Simulation summary

Crystal, Symmetry, Case, Theory, Average outward movement of the atoms coordinating the defect site [Å], Maximum host-atom displacement [Å]
Sr2CaO3, P-3m1, "Ca_Sr (q = 0), biaxially strained by -2.4% in the (0001) plane ({111} in cubic notation), cell of 24 atoms", PBE, -0.061, 0.064